lithium gallium sulfide (LiGaS$_2$) [P$\bar{3}$m1] by PET-OMAD-S (machine-learned potential) (remark: without LO-TO splitting) => highest optical phonon frequency at Γ 364 cm⁻¹
BiSb$_3$Se$_4$Te$_2$ [Pm] by SevenNet-l3i5+D3(BJ) (machine-learned potential) (remark: without LO-TO splitting) => highest optical phonon frequency at Γ 186 cm⁻¹
PtCu$_4$ [R$\bar{3}$m] by MACE-MPA-0 (machine-learned potential) (remark: without LO-TO splitting) => highest optical phonon frequency at Γ 236 cm⁻¹
CoNi$_2$ [P$\bar{3}$m1] by MEAM (force field) (remark: without LO-TO splitting) => highest optical phonon frequency at Γ 278 cm⁻¹